First-principles data

[r²SCAN] NiAl in C2/m, -2% biaxial strain in the (010) plane: largest Ni–ligand distance in the first coordination shell = 2.758 Å, ε_⊥ (normal to the (010) plane) = 2.053 %
[PBEsol] NiPtMnFe in Pmmm, biaxially strained by +1% in the (001) plane: largest Ni–ligand distance in the first coordination shell = 2.607 Å, ε_⊥ (normal to the (001) plane) = -1.014 %
[PBEsol] NiFe₅ in Cmmm, uniaxial strain ∥ [100]: -0.5%: largest Ni–ligand distance in the first coordination shell = 2.412 Å, average transverse strain = 0.212 %
[r²SCAN] NiPdCoSi₆ in Imm2, uniaxial strain ∥ [010]: -1.6%: largest Ni–ligand distance in the first coordination shell = 2.342 Å, average transverse strain = 0.658 %
[PBEsol] Ni₆CoMn in Pmm2, uniaxial strain ∥ [010]: +2%: largest Ni–ligand distance in the first coordination shell = 2.580 Å, average transverse strain = -0.589 %
[PBEsol] NiCoSi₂ in Pmc2₁: largest Ni–ligand distance in the first coordination shell = 2.707 Å
[PBEsol] NiFe₂Mn in C2/m, biaxially strained by +1% in the (001) plane (remark: doubtful): largest Ni–ligand distance in the first coordination shell = 2.477 Å, ε_⊥ (normal to the (001) plane) = -0.718 %
[PBE] Mn2CoNi in Pmmm: largest Ni–ligand distance in the first coordination shell = 2.522 Å
[PBEsol] Sn₂Cu₃Ni₃ in Pmm2, uniaxial strain ∥ [001]: -1%: largest Ni–ligand distance in the first coordination shell = 2.743 Å, average transverse strain = 0.379 %
[r²SCAN] NiRuGe₂ in Pmn2₁, under an applied pressure of 15 GPa: largest Ni–ligand distance in the first coordination shell = 2.519 Å, relative change in volume ΔV/V_0 = -6.966 %
[PBEsol] NiTiGe in Pnma, biaxially strained by -1.2% in the (010) plane: largest Ni–ligand distance in the first coordination shell = 2.927 Å, ε_⊥ (normal to the (010) plane) = 1.168 %
[PBEsol] TiNiSi2 in Pmn21, +0.8% biaxial strain in the (001) plane: largest Ni–ligand distance in the first coordination shell = 2.525 Å, ε_⊥ (normal to the (001) plane) = -0.522 %
[PBEsol] Al₃Ni₅ in Cmmm, biaxially strained by -1% in the (001) plane: largest Ni–ligand distance in the first coordination shell = 2.894 Å, ε_⊥ (normal to the (001) plane) = 0.950 %
[PBEsol] SnNiAg₂ in Pmm2, biaxially strained by +3% in the (001) plane: largest Ni–ligand distance in the first coordination shell = 3.092 Å, ε_⊥ (normal to the (001) plane) = -3.849 %
[PBEsol] ordered NiGe₀.₅Si₀.₅ in Pmn2₁, uniaxial strain ∥ [001]: +0.75%: largest Ni–ligand distance in the first coordination shell = 2.832 Å, average transverse strain = -0.259 %
[r²SCAN] Ni₂Co₃Si₁₀ in Immm, biaxially strained by -2% in the (001) plane: largest Ni–ligand distance in the first coordination shell = 2.354 Å, ε_⊥ (normal to the (001) plane) = 1.480 %